crystal & symmetry & method & mass per unit volume [g/cm^3] & E_compound − E_competing phases [meV/atom] & E_coh per atom [eV atom⁻¹] & D(EF) [per eV per atom] \\
\hline
CrB2C2 & Pnnm, #58 & r²SCAN & 3.94 & 131 & 6.30 & 0.27 \\